{"formula": "monoclinic ZrO2", "sg": "P21/c", "case": "interstitial Fe", "xc": "r²SCAN", "d_min(Fe–O), q = +4 [Å]": 1.80, "d_min(Fe–O), q = +3 [Å]": 1.81, "d_min(Fe–O), q = 0 [Å]": 1.96, "d_min(Fe–O), q = -1 [Å]": 1.93, "d_min(Fe–O), q = -2 [Å]": 1.92}
{"formula": "tetragonal BaO3Ti", "case": "Fe dopant on a Ba site", "xc": "DD-RSH-CAM", "remark": "the perfect host is probably unstable at 0 K; this charge state isn't settled", "d_min(Fe–O), q = -2 [Å]": 2.03, "displacement of Fe from the lattice site in charge state -2 [Å]": 1.15}